First-principles data

Crystal; Symmetry; Case; Method; Remark; Result
BaBiAsO6; P312; -; PBEsol; -; calculated energy gap 1.70 eV
Pb3CdSSe3; Imm2; -; r²SCAN+rVV10; without LO-TO splitting; top zone-centre optical mode 219 cm⁻¹
SrTe; R3m; -; PBEsol; -; average volume per atom 36.4 Å^3/atom
Pt3Pd; I4/mmm; ε_biax = +3% in the (001) plane, all other strains zero; PBEsol; -; calculated energy gap 0.00 eV